DFT results

Formula  Symmetry  Functional  Heat of formation [eV atom⁻¹]  experiment
Pt4BeZn3  P4/mmm  DFT-r2SCAN  -0.67  -
tetragonal VCo4Be3  P4/mmm  DFT-r2SCAN  -0.26  -
orthorhombic Cu6AgGa6  Immm  DFT-r2SCAN  -0.06  -
chalcopyrite CdSiP2  -  DFT-HSE06  -0.27  formation enthalpy = -108.8 kJ/mol
orthorhombic CaAl4O7  Pnma  DFT-r2SCAN  -3.21  CaAl4O7 (C2/c): formation enthalpy = -950.7 kcal/mol (298 K)
tetragonal ordered ZnTe0.8S0.2  I-4  DFT-r2SCAN  -0.63  -
monoclinic CdSbS2Br  C2/m  r2SCAN+rVV10  -0.65  -
BaLa2Te3  P-3m1  DFT-r2SCAN  -1.92  -
cubic Li2AgIn  F-43m  DFT-r2SCAN  -0.32  -
hexagonal SrPr3Ir2Ge6  P6/mmm  DFT-r2SCAN  -0.83  -
monoclinic Ca2TiWO6  P21/c  r2SCAN+U+rVV10  -3.05  -
rhombohedral Sb2SeCl  R-3m  r2SCAN+rVV10  -0.44  -
monoclinic La2Ir2Sn  C2/c  DFT-r2SCAN  -0.87  -
orthorhombic AgCd2AlS4  Pmn21  DFT-HSE06  -0.84  -
orthorhombic Ag2SbTe3  Immm  r2SCAN+rVV10  -0.07  -
tetragonal Y5Ni2Sb  I4/mcm  DFT-PBEsol  -0.56  -
Li5Ti8O16  P1  r2SCAN+rVV10  -3.08  -
Na3Mn2Cl8  C2/m  r2SCAN+U+rVV10  -1.67  -
TiMnFe4  P3m1  DFT-r2SCAN  -0.01  -
TiSn9O20  C2/m  r2SCAN+rVV10  -2.09  -
WC-type NbN  P-6m2  DFT-r2SCAN  -1.33  NbN (phase not stated): formation enthalpy = -1.28 eV/atom (298 K)
huntite-type NdGa3(BO3)4  -  DFT-r2SCAN  -2.58  -
Ca3Mg4Sn4  Immm  r2SCAN+rVV10  -0.57  -
Ni3RuSi2  Pmc21  DFT-r2SCAN  -0.54  -